Computed values

VAlO3 in No. 161, no spin / DFT-PBE / D(E) averaged from about 0.4 eV below to about 0.4 eV above E_F 0.992 states/eV per atom / energy relative to the solution obtained from ferromagnetic initial spins 614.4 meV per V atom
Nb5Si3 (pentaniobium trisilicide) in No. 140, +3% biaxial strain in the (001) plane / DFT-PBE / D(E) averaged from about 0.4 eV below to about 0.4 eV above E_F 0.460 states/eV per atom
Ga6N3P2As in P3m1, +2.4% biaxial strain in the (0001) plane / revTPSS / D(E) averaged from about 0.4 eV below to about 0.4 eV above E_F 0.065 states/eV per atom
PtNi2GeSi2 in Pmm2 / DFT-r2SCAN / D(E) averaged from about 0.4 eV below to about 0.4 eV above E_F 0.249 states/eV per atom
ordered SnS0.5Se1.5 in No. 164 / DFT-r2SCAN (remark: doubtful) / D(E) averaged from about 0.4 eV below to about 0.4 eV above E_F 0.345 states/eV per atom
TaMo3As4 in Fmm2 / r²SCAN+rVV10 / D(E) averaged from about 0.4 eV below to about 0.4 eV above E_F 0.480 states/eV per atom
HfVO4 in No. 7, -0.75% biaxial strain in the (010) plane / DFT-PBEsol / D(E) averaged from about 0.4 eV below to about 0.4 eV above E_F 0.348 states/eV per atom / degree of spin polarisation around E_F 97.26 % / largest atomic spin magnetic moment 0.747 μB / energy difference ΔE with respect to the unstrained lattice 1.192 meV atom⁻¹ / average in-plane stress (tensile positive) -2.481 GPa
Ruddlesden–Popper Sr3V2O7 in I4/mmm, +2% uniaxial strain along [001], other dimensions held / rSCAN / D(E) averaged from about 0.4 eV below to about 0.4 eV above E_F 0.313 states/eV per atom
ordered Ta0.5Nb0.5W in No. 12, C2/m order with 67% unlike pairs / DFT-PBE / D(E) averaged from about 0.4 eV below to about 0.4 eV above E_F 0.701 states/eV per atom / ΔE vs. P2/m order -3.597 meV atom⁻¹
Au3Cu3Sn5In in No. 156 / DFT (LDA) / D(E) averaged from about 0.4 eV below to about 0.4 eV above E_F 0.345 states/eV per atom
WHfO4 in No. 31 / DFT-PBE (remark: doubtful: the average over energy may be far from the value at the Fermi level itself, and can even change the other way) / D(E) averaged from about 0.4 eV below to about 0.4 eV above E_F 0.355 states/eV per atom
Ni2Ge in Pnma / DFT-PBE (remark: doubtful: the average over energy may be far from the value at the Fermi level itself, and can even change the other way) / D(E) averaged from about 0.4 eV below to about 0.4 eV above E_F 0.492 states/eV per atom
RbFe2Bi2 in No. 139, spins alternating (001) planes / DFT-PBEsol / D(E) averaged from about 0.4 eV below to about 0.4 eV above E_F 0.535 states/eV per atom / largest atomic spin magnetic moment 2.240 μB
GaB5N5As in P3m1 / r²SCAN+rVV10 / D(E) averaged from about 0.4 eV below to about 0.4 eV above E_F 0.276 states/eV per atom
HfNbV2O8 in No. 12, spins alternating (110) planes / MS2 (remark: doubtful) / D(E) averaged from about 0.4 eV below to about 0.4 eV above E_F 0.266 states/eV per atom / degree of spin polarisation around E_F 6.38 %
GaB5N4As2 in No. 156 / DFT-r2SCAN (remark: doubtful) / D(E) averaged from about 0.4 eV below to about 0.4 eV above E_F 0.100 states/eV per atom